Computed values

Formula & Space group & Case & Functional & Electron band mass [m_0] \\
\hline
triclinic C₂₀Cl₁₄N₄ & P1̄, No. 2 & external pressure of 3 GPa & rVV10 & 1.58 \\